formula; symmetry; functional; result
Ru4IrRh3Co6; Pm; DFT-PBEsol; "mean distance from Rh to its 12 nearest neighbours 2.609 Å; mean distance from Ir to its 12 nearest neighbours 2.624 Å"
Mo2CoRh5; No. 38; DFT-PBEsol; mean distance from Rh to its 12 nearest neighbours 2.669 Å
Sc3CoRh2Pt6; No. 12; DFT-PBEsol; "mean distance from Rh to its 12 nearest neighbours 2.767 Å; mean distance from Co to its 12 nearest neighbours 2.755 Å"
Mo4RuRh7Co4; No. 42; DFT-PBEsol; mean distance from Rh to its 12 nearest neighbours 2.648 Å